Computed values

Q: What does r2SCAN, with independent particles give for Pm6ZnS4 (Cmcm)?
A: The film extinction coefficient at 365 nm is 1.46 and the n_film(365 nm) is 1.59.

Task: estimate the r2SCAN with the gap of HSE06, with independent particles result for Ba3Ge6O9N4 (P3, No. 143).
Answer: film extinction coefficient at 365 nm 0.00 and n_film(365 nm) 1.91

Q: What does r2SCAN+rVV10, with independent particles give for Y6CN2 (C2/m, No. 12)?
A: The film extinction coefficient at 365 nm is 1.20 and the n_film(365 nm) is 2.39.

Task: estimate the r2SCAN+rVV10, with independent particles result for LaSbTe (P4/nmm).
Answer: film extinction coefficient at 365 nm 1.99 and n_film(365 nm) 3.08